DFT results

Compound; System; Theory; Remark; Result
a-HfO2 slab with 6.7 surface OH per nm²; "reaction O-H* + Hf(NMe2)4 → O-Hf(NMe2)3* + HNMe2 (Hf(NMe2)4 = tetrakis(dimethylamido)hafnium) at a full inhibitor layer of pinacolborane (bound by HBpin + H* → BC6H12O2* + H2; 3.3 per nm²), less one molecule per cell,, lateral cell area: 1.19 nm²"; r2SCAN+rVV10; "a surface atom is drawn up, over an unknown barrier; an unconfirmed saddle; one patch of a glass that a learned potential made"; "interatomic distance between the reacting hydrogen and nitrogen atoms at the transition state 1.36 Å; interatomic distance between the reacting hafnium and oxygen atoms at the transition state 2.34 Å; interatomic distance between the reacting oxygen and hydrogen atoms at the transition state 1.18 Å; interatomic distance between the reacting hafnium and nitrogen atoms at the transition state 2.20 Å"
clean WC(0001) (W-terminated); "reaction [C6H5N]H* + Hf(NMe2)4 → [C6H5N]Hf(NMe2)3* + HNMe2 (Hf(NMe2)4 = tetrakis(dimethylamido)hafnium) at a full inhibitor layer of aniline (bound by aniline → C6H6N* + ½ H2; 3.4 per nm²), lateral cell area: 0.88 nm²"; r2SCAN+rVV10; the layer has a lower form; "shorter reacting H-N distance at the transition state 1.21 Å; longer forming-or-breaking H-N distance at the TS 1.42 Å; shorter reacting Hf-N distance at the transition state 2.20 Å; longer forming-or-breaking Hf-N distance at the TS 2.43 Å"
clean ruthenium (0001) surface; "reaction [C4H10O3Si]H* + HfCp(NMe2)3 → [C4H10O3Si]Hf(C5H5)(NMe2)2* + HNMe2 (HfCp(NMe2)3 = (cyclopentadienyl)tris(dimethylamido)hafnium) at a full inhibitor layer of butyltrihydroxysilane (bound by Si(nBu)(OH)3 → SiC4H11O3* + ½ H2; 5.1 per nm²), less one molecule per cell,, lateral cell area: 1.57 nm²"; r2SCAN+rVV10; "an unconfirmed saddle; the reference layer relaxed to a lower form"; "interatomic distance between the reacting hydrogen and nitrogen atoms at the transition state 1.07 Å; interatomic distance between the reacting hafnium and oxygen atoms at the transition state 3.09 Å; interatomic distance between the reacting oxygen and hydrogen atoms at the transition state 1.61 Å; interatomic distance between the reacting hafnium and nitrogen atoms at the transition state 2.25 Å"
a-SiO2 slab with 4.1 surface OH per nm²; "reaction O-H* + Hf(NMe2)4 → O-Hf(NMe2)3* + HNMe2 (Hf(NMe2)4 = tetrakis(dimethylamido)hafnium) at a full inhibitor layer of (dimethylamino)dimethyl(octyl)silane (bound by SiMe2(nOct)(NMe2) + H* → SiC10H23* + C2H7N; 2.8 per nm²), less one molecule per cell,, lateral cell area: 1.45 nm²"; r2SCAN+rVV10; "one patch of a glass that a learned potential made; the reference layer relaxed to a lower form; the slab has a lower form"; "interatomic distance between the reacting hydrogen and nitrogen atoms at the transition state 1.46 Å; interatomic distance between the reacting hafnium and oxygen atoms at the transition state 2.85 Å; interatomic distance between the reacting oxygen and hydrogen atoms at the transition state 1.10 Å; interatomic distance between the reacting hafnium and nitrogen atoms at the transition state 2.14 Å"
non-crystalline Si3N4 with 4.3 surface NH2 and 4.3 surface NH per square nanometer; "reaction N-H* + Hf(NMe2)4 → N-Hf(NMe2)3* + HNMe2 (Hf(NMe2)4 = tetrakis(dimethylamido)hafnium) at a full inhibitor layer of (3-aminopropyl)triethoxysilane (bound by APTES → SiC9H22NO3* + H*; 1.7 per nm²), less one molecule per cell,, lateral cell area: 1.16 nm²"; r2SCAN+rVV10; "one patch of a glass that a learned potential made; the slab has a lower form"; "reacting H-N distance at the transition state, shortest of 4 1.02 Å; longest reacting H–N bond distance in the transition-state structure, of 4 3.85 Å; shorter reacting Hf-N distance at the transition state 2.36 Å; longer forming-or-breaking Hf-N distance at the TS 2.52 Å"
disordered RuO2 layer on Ru(0001), with 3.8 OH per nm² (a model of ruthenium's native oxide); "reaction O-H* + Hf(NMe2)4 → O-Hf(NMe2)3* + HNMe2 (Hf(NMe2)4 = tetrakis(dimethylamido)hafnium) at a full inhibitor layer of acetylacetone (enol) (bound by Hacac + OH* → C5H7O2* + H2O; 2.5 per nm²), less one molecule per cell,, 1.57 nm² cell"; r2SCAN+rVV10; "an unconfirmed saddle; one patch of a glass that a learned potential made; other bonds change too"; "interatomic distance between the reacting hydrogen and nitrogen atoms at the transition state 1.02 Å; interatomic distance between the reacting hafnium and oxygen atoms at the transition state 3.03 Å; interatomic distance between the reacting oxygen and hydrogen atoms at the transition state 2.20 Å; interatomic distance between the reacting hafnium and nitrogen atoms at the transition state 2.33 Å"
amorphous Si2N2O (1.7 NH2/nm², 3.4 OH/nm², 3.4 NH/nm²); "reaction N-H* + Hf(NMe2)4 → N-Hf(NMe2)3* + HNMe2 (Hf(NMe2)4 = tetrakis(dimethylamido)hafnium) at a full inhibitor layer of (dimethylamino)trimethylsilane (bound by SiMe3(NMe2) + H* → SiC3H9* + C2H7N; 2.5 per nm²), less one molecule per cell,, lateral cell area: 1.18 nm²"; r2SCAN+rVV10; "one patch of a glass that a learned potential made; the slab has a lower form"; "shorter reacting H-N distance at the transition state 1.28 Å; longer forming-or-breaking H-N distance at the TS 1.32 Å; shorter reacting Hf-N distance at the transition state 2.21 Å; longer forming-or-breaking Hf-N distance at the TS 2.70 Å"
hydroxylated hexagonal La2O3(0001) (10.0 OH/nm²); "reaction O-H* + Hf(NMe2)4 → O-Hf(NMe2)3* + HNMe2 (Hf(NMe2)4 = tetrakis(dimethylamido)hafnium) at a full inhibitor layer of aniline (bound by aniline + OH* → C6H6N* + H2O; 3.3 per nm²), less one molecule per cell,, lateral cell area: 1.20 nm²"; r2SCAN+rVV10; "the slab has a lower form; the surface has many forms, and lower ones may exist"; "interatomic distance between the reacting hydrogen and nitrogen atoms at the transition state 1.30 Å; interatomic distance between the reacting hafnium and oxygen atoms at the transition state 2.22 Å; interatomic distance between the reacting oxygen and hydrogen atoms at the transition state 1.21 Å; interatomic distance between the reacting hafnium and nitrogen atoms at the transition state 2.24 Å"